{"formula": "amorphous HfO2 bearing 6.7 fluorine atoms per square nanometer", "case": "surface Hf atom (bonded to 3 O and 3 F, and to O of the adsorbate; 2.7 Å below the adsorbate-free surface's top heavy atom) beside intact adsorbed MeOH, coverage 0.84 per nm²", "xc": "PBEsol ΔSCF on r²SCAN+rVV10 geometries", "remark": "its lab check passed, but had no case like this; one small patch, and a learned potential made the glass; the surface is metastable, as it has a lower form; a bond of the surface opens; less sure for a transition metal in a compound", "core-level Hf 4f7/2 binding-energy shift (relative to the substrate's own line) [eV]": 0.63}